{"compound": "orthorhombic C5H9LuN2O8", "space_group": "C2221, no. 20", "method": "r2SCAN+rVV10", "hole effective mass along [001] [m₀]": 2.6, "hole mass along the b-axis [m₀]": 13, "a-axis hole effective mass [m₀]": 18}
{"compound": "monoclinic ammonium squarate", "space_group": "P21/c, no. 14", "method": "r2SCAN+rVV10", "E(VB) − E(VB−1) [eV]": 0.00}
{"compound": "monoclinic CuNiMnTe3", "space_group": "P21/m, no. 11", "method": "r2SCAN+rVV10", "V_zz(Cu) [×10²¹ V/m²]": 1.02, "quadrupole asymmetry parameter for copper": 0.08, "absolute value of eQV_zz/h at the copper nucleus [MHz]": 5.45, "highest NQR transition frequency for Cu [MHz]": 2.73, "V_zz(Ni) [×10²¹ V/m²]": 1.22, "quadrupole asymmetry parameter for nickel": 0.25}
{"compound": "rhombohedral Y2Zn12Al5", "space_group": "R-3m, no. 166", "method": "r2SCAN meta-GGA", "imaginary part of the interband dielectric function at 0.5 eV": 94, "imaginary part of the interband dielectric function at 0.75 eV": 71, "imaginary part of the interband dielectric function at 1 eV": 58, "imaginary part of the interband dielectric function at 1.25 eV": 52, "imaginary part of the interband dielectric function at 1.5 eV": 48, "imaginary part of the interband dielectric function at 2 eV": 40}
{"compound": "CmPN3", "space_group": "P21", "method": "r2SCAN meta-GGA", "mean Bader volume per curium atom [Å³]": 17.8, "mean Bader atomic volume of phosphorus [Å³]": 3.6, "mean Bader atomic volume of nitrogen [Å³]": 14.9}
{"compound": "tetragonal CeMg2H7", "space_group": "P41212, no. 92", "method": "r2SCAN shifted to the HSE06 gap", "n(0)": 2.10, "ε_∞": 4.40, "refractive index n (λ = 589 nm)": 2.16, "optical anisotropy Δn in the long-wavelength limit": 0.027, "Δn at 589 nm": 0.033, "Abbe number": 23}
{"compound": "cubic Y12Fe6Sn", "space_group": "Im-3, no. 204", "method": "r2SCAN meta-GGA", "Drude plasma energy ħΩ_p [eV]": 1.67, "r.m.s. Fermi speed [×10⁵ m/s]": 1.71, "interconnect figure of merit ρλ [×10⁻¹⁶ Ω m²]": 33.2, "charge-current spin polarization P_j [%]": 27}
{"compound": "cubic MnNi4Pt", "space_group": "F-43m, no. 216", "method": "r2SCAN meta-GGA", "imaginary part of the interband dielectric function at 0.5 eV": 85, "imaginary part of the interband dielectric function at 0.75 eV": 42, "imaginary part of the interband dielectric function at 1 eV": 35, "imaginary part of the interband dielectric function at 1.25 eV": 33, "imaginary part of the interband dielectric function at 1.5 eV": 33, "imaginary part of the interband dielectric function at 2 eV": 27}
{"compound": "Rh7Ga", "space_group": "Fm-3m", "method": "r2SCAN meta-GGA", "ΔE_f [eV atom⁻¹]": -0.18}
{"compound": "hexagonal Laves phase ReBe2", "method": "r2SCAN meta-GGA", "λ_dip (reflectance) [nm]": 440, "dip reflectance [%]": 50}
{"compound": "VCrMnIr", "space_group": "F-43m", "method": "r2SCAN meta-GGA", "occupation n_5d per Ir atom": 8.0, "barycentre of the filled part of the Ir 5d band referenced to the Fermi energy [eV]": -3.92}
{"compound": "tetragonal FrEuCl3", "space_group": "I4/mcm, no. 140", "method": "r2SCAN+rVV10", "electron effective mass [m₀]": 0.37}
{"compound": "rhombohedral Cr2GeVS6", "space_group": "R3, no. 146", "method": "r2SCAN meta-GGA", "n-type DOS effective mass [m₀]": 1.0, "N_C (300 K) [cm^-3]": 2.7e+19, "CB1–CB2 separation within the CBM spin channel [eV]": 0.37, "hole mass [m₀]": 5.6, "m_dh* [m₀]": 6.6, "effective density of states for holes at room temperature [cm^-3]": 4.2e+20}
{"compound": "trigonal PbY2I2", "space_group": "P-3m1, no. 164", "method": "r2SCAN+rVV10", "ab-plane effective electron mass [m₀]": 0.26, "electron mass parallel to the c-axis [m₀]": 0.95}
{"compound": "orthorhombic hafnium triselenide", "space_group": "Cmcm, no. 63", "method": "r2SCAN+rVV10", "electron effective mass [m₀]": 0.35}
{"compound": "cubic Cs2KMgF6", "space_group": "Fm-3m, no. 225", "method": "r2SCAN meta-GGA", "mean Bader atomic volume of cesium [Å³]": 34.1, "mean Bader atomic volume of potassium [Å³]": 17.8, "mean Bader atomic volume of magnesium [Å³]": 4.4, "mean Bader atomic volume of fluorine [Å³]": 16.1}
{"compound": "tetragonal CsYTe4", "space_group": "P4/nbm, no. 125", "method": "r2SCAN+rVV10", "mean Bader effective charge Q_B of Cs [e]": 0.77, "mean Bader effective charge Q_B of Y [e]": 1.82, "mean Bader effective charge Q_B of Te [e]": -0.65}
{"compound": "monoclinic C16H6F4N4", "space_group": "P21/c, no. 14", "method": "r2SCAN+rVV10", "n-type DOS effective mass [m₀]": 6.8, "N_C (300 K) [cm^-3]": 4.4e+20, "splitting between the lowest and second-lowest conduction bands [eV]": 0.13, "hole mass [m₀]": 4.8, "m_dh* [m₀]": 4.5, "effective density of states for holes at room temperature [cm^-3]": 2.4e+20}
{"compound": "orthorhombic AuSc6S4", "space_group": "Cmcm, no. 63", "method": "r2SCAN meta-GGA", "ΔE_f [eV atom⁻¹]": -1.74}
{"compound": "orthorhombic BaInSn6", "space_group": "Amm2, no. 38", "system": "Mössbauer hyperfine parameters of 119Sn", "method": "r2SCAN meta-GGA", "mean IS (vs. CaSnO3 or SnO2) [mm/s]": 2.58}
{"compound": "LaRu2GeC", "space_group": "Cmcm", "method": "r2SCAN meta-GGA", "density of states at the Fermi level [per eV per atom]": 0.52}
{"compound": "orthorhombic Li2MnPoO6", "space_group": "Pnn2, no. 34", "method": "r2SCAN meta-GGA", "separation of the two highest valence bands in the VBM spin channel [eV]": 0.00}
{"compound": "monoclinic Pu2O5", "space_group": "C2/c, no. 15", "method": "r2SCAN+U", "net spin moment [μ_B/atom]": 0.00}
{"compound": "melanothallite (Cu2OCl2)", "method": "r2SCAN meta-GGA", "net spin moment [μ_B/atom]": 0.00}
{"compound": "TiP2O6F2", "space_group": "P-3m1", "method": "r2SCAN meta-GGA", "E_g (r2SCAN, no SOC) [eV]": 2.80}
{"compound": "rhombohedral Na3Sc3RhO8", "space_group": "R-3m, no. 166", "method": "r2SCAN meta-GGA", "ΔE_f [eV atom⁻¹]": -2.65}
{"compound": "monoclinic C8H6N4O2", "space_group": "P21/c, no. 14", "method": "r2SCAN+rVV10", "H–O nearest-neighbor distance [Å]": 1.01, "C–H nearest-neighbor distance [Å]": 1.08, "C–O nearest-neighbor distance [Å]": 1.22, "nearest-neighbour N–N distance [Å]": 1.28, "C–N nearest-neighbor distance [Å]": 1.32, "nearest-neighbour C–C distance [Å]": 1.39}
{"compound": "monoclinic Sr4Ca3Pt2", "space_group": "C2/m, no. 12", "method": "r2SCAN meta-GGA", "44 component of the elastic stiffness tensor in Voigt notation [GPa]": 6.8, "55 component of the elastic stiffness tensor in Voigt notation [GPa]": 6.2, "66 component of the elastic stiffness tensor in Voigt notation [GPa]": 16.9, "15 component of the elastic stiffness tensor in Voigt notation [GPa]": -1.4, "25 component of the elastic stiffness tensor in Voigt notation [GPa]": 0.6, "35 component of the elastic stiffness tensor in Voigt notation [GPa]": 2.3}
{"compound": "hexagonal La3BiN", "space_group": "P63/mmc, no. 194", "method": "r2SCAN+rVV10", "mean Bader effective charge Q_B of La [e]": 1.18, "mean Bader effective charge Q_B of Bi [e]": -1.80, "mean Bader effective charge Q_B of N [e]": -1.75}
{"compound": "tetragonal BaMg2PdGa", "space_group": "P4/mmm, no. 123", "method": "r2SCAN meta-GGA", "imaginary part of the interband dielectric function at 3 eV": 12, "imaginary part of the interband dielectric function at 5 eV": 3.8}
{"compound": "tetragonal Mg5Pt4Sn", "space_group": "P4/mmm, no. 123", "method": "r2SCAN meta-GGA", "DOS(E_F) (with SOC) [per eV per atom]": 0.21}
{"compound": "hexagonal CeNiAl", "space_group": "P-62m, no. 189", "method": "r2SCAN meta-GGA", "mean Bader effective charge Q_B of Ce [e]": 1.17, "mean Bader effective charge Q_B of Ni [e]": -1.75, "mean Bader effective charge Q_B of Al [e]": 0.58}